Calculated properties

Compound; Space group; System; Functional; Remark; Result; experimental value
La4P2TeSe; P2/m, no. 10; -; r2SCAN+rVV10; -; "colour CIELAB (L*) 56; colour CIELAB (a*) -9; colour CIELAB (b*) -6; colour CIELAB (C*) 11"; -
potassium nickel bromide K4NiBr6; R-3c, no. 167; -; r2SCAN+U+rVV10; -; "other spins edge below the valence band top 0.20 eV; other spins edge above the conduction band bottom 1.62 eV"; -
rubidium silver hafnium telluride Rb2Ag2HfTe4; C222, no. 21; -; r2SCAN+rVV10; -; "field gradient Vzz (Rb) -1.38 ×10²¹ V/m²; field gradient's asymmetry (Rb) 0.61; quadrupole coupling size (Rb) 4.45 MHz; highest NQR line (Rb) 2.36 MHz; field gradient Vzz (Hf) -1.50 ×10²¹ V/m²; field gradient's asymmetry (Hf) 0.19"; -
Tl2CuCl2F2; Cmce; -; r2SCAN+U+rVV10; -; mean spins with what they induce (Cu) 1 μB; -
RbIBr; I4/mmm; -; r2SCAN+rVV10; -; "electrons per atom (filled shells, Rb 4p) 6.0; band centre from the valence band top (filled shells, Rb 4p) -9.53 eV; electrons per atom (filled shells, I 5p) 5.1; band centre from the valence band top (filled shells, I 5p) -1.61 eV; electrons per atom (filled shells, Br 4p) 5.7; band centre from the valence band top (filled shells, Br 4p) -1.12 eV"; -
HfGa3 intermetallic; I4/mmm, no. 139; -; r2SCAN meta-GGA; -; "field gradient Vzz (Hf) -0.63 ×10²¹ V/m²; field gradient's asymmetry (Hf) 0.00; quadrupole coupling size (Hf) 51.6 MHz; highest NQR line (Hf) 11.1 MHz"; -
Sc8GeP3Se4; R-3m, no. 166; -; r2SCAN meta-GGA; metallic, and in good metals electrons carry most of the heat; "bulk over shear modulus 1.46; longitudinal sound speed 6.29 km/s; transverse sound speed 3.76 km/s; mean sound speed 4.17 km/s; Debye temperature 458 K; minimum lattice thermal conductivity 1.0 W/(m K)"; -
Zr2FeCu; P4/mmm; -; r2SCAN meta-GGA; -; "mean Bader charge (Zr) 1.24 e; mean Bader charge (Fe) -1.24 e; mean Bader charge (Cu) -1.24 e"; -
silver bismuth telluride Ag8BiTe6; R-3, no. 148; -; r2SCAN+rVV10; -; "field gradient Vzz (Bi) 14.8 ×10²¹ V/m²; field gradient's asymmetry (Bi) 0.00; quadrupole coupling size (Bi) 151 MHz; highest NQR line (Bi) 25.2 MHz; field gradient Vzz (Te) -13.5 ×10²¹ V/m²; field gradient's asymmetry (Te) 0.11"; -
CdSb2F12; P-1, no. 2; -; r2SCAN+rVV10 shifted to the HSE06 gap; -; "refractive index at long wavelengths 1.48; electronic permittivity 2.19; refractive index at 589 nm 1.49; birefringence at long wavelengths 0.006; birefringence at 589 nm 0.006; Abbe number 76"; -
MnBr2 (manganese bromide); P-3m1, no. 164; -; r2SCAN+U+rVV10; -; bulk modulus 22 GPa; bulk modulus = 18.7 GPa
silver copper palladium oxide AgCu3Pd4O12; Im-3, no. 204; -; r2SCAN meta-GGA; -; "nearest neighbours (Cu–O) 1.85 Å; nearest neighbours (Pd–O) 2.02 Å; nearest neighbours (Ag–O) 2.71 Å"; -
strontium copper gold silicide Sr2CuAu4Si3; P-4m2, no. 115; -; r2SCAN meta-GGA; -; resistivity times mean free path along worst axis 32.3 ×10⁻¹⁶ Ω m²; -
zirconium titanium carbide ZrTi5C6; C2/m, no. 12; -; r2SCAN meta-GGA; -; "absorption of a small sphere in water (400 to 700 nm) 12 μm²/μm³; absorption of a small sphere in water (700 to 1350 nm) 5.8 μm²/μm³"; -
Zn2(TeO3)F2; Pnma, no. 62; -; r2SCAN shifted to the HSE06 gap; -; "onset of direct absorption at 1 per μm 5.41 eV; calculated onset above band gap 0.00 eV; onset of direct absorption at 10 per μm 5.83 eV; direct absorption at 589 nm 0.00 per μm; efficiency of an ideal solar cell 0.5 μm thick by direct absorption 0.0 %"; -
Pu4PI5; C2/m, no. 12; -; r2SCAN+U; -; largest spin moment within a sphere 5.35 μB; -
Ca6Ag5In intermetallic; Cmmm, no. 65; -; r2SCAN meta-GGA; -; "unscreened plasma energy of free electrons 4.53 eV; least unscreened plasma energy over polarisations 3.97 eV; lowest plasmon 10.21 eV; plasmonic quality −ε1/ε2 at 633 nm 1.1; sunlight absorbed by an opaque piece 29 %; daylight through a 10 nm film 54 %"; -
Ni4As3Se5; R3, no. 146; -; r2SCAN meta-GGA; -; "resistivity times mean free path along worst axis 31.7 ×10⁻¹⁶ Ω m²; spin polarisation of current -15 %"; -
CaYPd2; P4/mmm; -; r2SCAN meta-GGA; -; "states at the Fermi level per eV per atom of its element (Ca 3d) 0.31; states at the Fermi level per eV per atom of its element (Y 4d) 0.75; states at the Fermi level per eV per atom of its element (Pd 4d) 0.12"; -
PdRhIrS4; Imma; 193Ir Mössbauer spectrum; r2SCAN meta-GGA; -; isomer shift against Ir metal (Ir) -0.32 mm/s; -
Ba2CuMgSb2F14; P-1, no. 2; -; r2SCAN shifted to the HSE06 gap; -; "refractive index at 589 nm (at 24° from a) 1.57; refractive index at 589 nm (at 50° from b) 1.57; refractive index at 589 nm (at 40° from c) 1.59"; -
La2Ta2O5Se2; I4/mmm, no. 139; -; r2SCAN meta-GGA; -; "mean Bader charge (La) 1.91 e; mean Bader charge (Ta) 2.58 e; mean Bader charge (O) -1.30 e; mean Bader charge (Se) -1.24 e"; -
niobium ruthenium boride Nb3Ru5B2; P4/mbm, no. 127; -; r2SCAN meta-GGA; -; "field gradient Vzz (B) -0.13 ×10²¹ V/m²; field gradient's asymmetry (B) 0.54; quadrupole coupling size (B) 0.131 MHz; highest NQR line (B) 0.068 MHz"; -
LaYAuGa; F-43m; -; r2SCAN meta-GGA; -; states at Fermi level with spin-orbit coupling 0.53 per eV per atom; -
lithium lanthanum thorium nitride LiLaTh2N4; Cmcm, no. 63; -; r2SCAN meta-GGA; -; "electrons per atom (filled shells, Th 5f) 0.7; band centre from the valence band top (filled shells, Th 5f) -1.44 eV; electrons per atom (filled shells, N 2p) 4.0; band centre from the valence band top (filled shells, N 2p) -1.73 eV"; -
La2Pt3Al9 intermetallic; C2/c, no. 15; -; r2SCAN meta-GGA; -; "nearest neighbours (Pt–Al) 2.62 Å; nearest neighbours (La–Al) 3.07 Å"; -
C6H8Cl2N2Pd; P2/c, no. 13; -; r2SCAN + spin-orbit coupling; -; "valence spin splitting 0.00 meV; valence spin splitting coefficient α 0.00 eV Å; conduction spin splitting 0.00 meV; conduction spin splitting coefficient α 0.00 eV Å"; -
lithium gadolinium technetium oxide Li4GdTcO6; C2, no. 5; -; r2SCAN shifted to the HSE06 gap; -; "refractive index at long wavelengths 2.11; electronic permittivity 4.46; refractive index at 589 nm 2.28; birefringence at long wavelengths 0.254; birefringence at 589 nm 1.210; onset of direct absorption at 1 per μm 1.92 eV"; -
Ba4InI2Br; P2/m, no. 10; -; r2SCAN+rVV10; -; "plasma frequency 1.90 eV; rms Fermi velocity 4.00 ×10⁵ m/s; resistivity times mean free path 57.7 ×10⁻¹⁶ Ω m²; lowest plasma frequency 1.80 eV; highest plasma frequency 2.03 eV; resistivity times mean free path along best axis 52.2 ×10⁻¹⁶ Ω m²"; -
Ca6Co3FeO12; C2; -; r2SCAN+U; -; "gap slope with pressure -4.6 meV/GPa; calculated gap slope with log volume 0.67 eV; calculated least direct gap slope with log volume 0.71 eV; log moment slope with log volume 0.06; hydrostatic bulk modulus 144 GPa"; -
NbFeNi14 intermetallic; P4/mmm, no. 123; -; r2SCAN meta-GGA; -; "mean Bader basin volume (Nb) 11.9 Å³; mean Bader basin volume (Fe) 10.1 Å³; mean Bader basin volume (Ni) 11.0 Å³"; -
RbZnPO4 (rubidium zinc phosphate); P21, no. 4; -; r2SCAN meta-GGA; -; "elastic constant (C11) 69.9 GPa; elastic constant (C12) 30.6 GPa; elastic constant (C13) 28.5 GPa; elastic constant (C22) 93.3 GPa; elastic constant (C23) 33.1 GPa; elastic constant (C33) 46.3 GPa"; -